DFT results

| Crystal | Space group | System | Theory | Remark | Result |
|---|---|---|---|---|---|
| Ca2Rh3As (calcium rhodium arsenide) | R-3m, rhombohedral | Rh-site Ag, 1 out of 12 | r2SCAN | - | lattice constant a 5.539 Å; lattice constant c 12.06 Å; mean distance from the doped site to its 12 nearest neighbours 2.949 Å; change in volume per atom 1.562 % |
| HfPd2Si2 (hafnium palladium silicide) | I4/mmm, tetragonal | (100) slab, 7.8-Å-thick slab | HSE06 | - | density of states within about 0.2 eV of the Fermi level 0.336 states/eV per atom |
| Hf3ZrNi6 | Cm | - | HSE06 | - | energy of formation -0.33 eV per atom |
| InAl3P4 (indium aluminum phosphide) | P-4m2, tetragonal | Al-site Ga (site 1 of 2), 1 out of 12 | r2SCAN | - | substitution energy 0.49 eV |
| UFeSi (uranium iron silicide) | Pnma, orthorhombic | (010) slab, 3.8-Å-thick slab | LDA | - | work function 4.46 eV |
| Ti-Fe compound Ti4Fe | I4/m, tetragonal | (100) slab, 14.1-Å-thick slab | MS-PBEl | - | work function 3.63 eV |
| Ba6N6OOs2 | R-3, rhombohedral | - | PBEsol | doubtful | density of states within about 0.4 eV of the Fermi level 0.601 states/eV per atom |
| Ta5AlSi2 | I4/mcm | Ge substituting for Si, 6.25% Ge | r2SCAN | - | density of states within about 0.4 eV of the Fermi level 0.251 states/eV per atom |
| Y-Sc-Ir compound YScIr | Pnma, orthorhombic | (001) slab, 17.1-Å-thick slab | PBEsol | - | surface energy 1.22 J/m² |
| CaAuCuGe2 | I-4m2 | (100) surface, 8.5 Å film | r²SCAN+SOC | doubtful: it includes the strain energy of another functional's geometry | surface energy 0.97 J/m² |
| V3B2 | P4/mbm | Sn substituting for V (12-fold site), 1 in 18 | SOGGA | doubtful: it includes the strain energy of another functional's geometry | substitution energy 2.29 eV |
| K2TlInO4 (potassium thallium indium oxide) | P2/m, monoclinic | Tl-site Cd, 1 out of 6 | r²SCAN+D3(BJ)-ATM | - | substitution energy 0.53 eV |
| CsNiF3 (cesium nickel fluoride) | R3m, rhombohedral | Ni-site Sb (site 1 of 2), 1 out of 6 | PBEsol | doubtful: the moment doesn't fit the electron count, so bands are partly filled on this k-mesh | net spin moment of the cell 1.996 μB; largest spin moment on one atom 1.643 μB |
| In-Au-Bi compound InAu2Bi | Pm, monoclinic | - | HSE06 | - | density of states within about 0.4 eV of the Fermi level 0.335 states/eV per atom |
| Ca3Pd2In3Ge (calcium palladium indium germanide) | P-62m, hexagonal | (10-10) slab, 13.1-Å-thick slab | HSE06 | - | theoretical band gap 0.00 eV |
| AlNOZn | Pca21, orthorhombic | - | HSE06 | - | volume 11.0 Å³ per atom |
| Hf6PdAs2 (hafnium palladium arsenide) | P31m, trigonal | Hf-site Ta (4-fold site), 1 out of 18 | r2SCAN | - | lattice constant a 7.455 Å; lattice constant c 3.597 Å; mean distance from the doped site to its 4 nearest neighbours 2.716 Å; change in volume per atom -0.695 % |
| SnAs (tin arsenide) | P63/mmc, hexagonal | (10-10) slab, 13.7-Å-thick slab | r²SCAN+D3(BJ) | - | density of states within about 0.2 eV of the Fermi level 0.300 states/eV per atom |
| Sc-Hf-Ir compound ScHfIr2 | P4/mmm, tetragonal | (110) slab, 11.0-Å-thick slab | HISS | - | theoretical band gap 0.00 eV |
| Sr2RuAlO6 | Fm-3m | Na substituting for Sr, 1 in 8 | PBEsol | not the ground state | density of states within about 0.4 eV of the Fermi level 0.409 states/eV per atom; spin polarisation near the Fermi level 9.48 %; net spin moment of the cell 6.939 μB; largest spin moment on one atom 1.076 μB |
| Hf2TiSnZn2N2 | Amm2 | - | HSE06 | - | volume 15.0 Å³ per atom |
| Na3Tl2Br5 (sodium thallium bromide) | C2/m, monoclinic | - | rev-vdW-DF2 | - | theoretical smallest direct gap 3.421 eV |
| HfTaGe | I4/mmm | Si substituting for Ge, 1 in 10 | MACE-MPA-0 (machine-learned potential) | - | substitution energy -0.30 eV |
| Cd5HgSe6 (cadmium mercury selenide) | P31m, trigonal | Cd-site Au (site 2 of 2), 1 out of 15 | PBEsol | - | lattice constant a 7.446 Å; lattice constant c 7.042 Å; mean distance from the doped site to its 4 nearest neighbours 2.560 Å; change in volume per atom -0.710 % |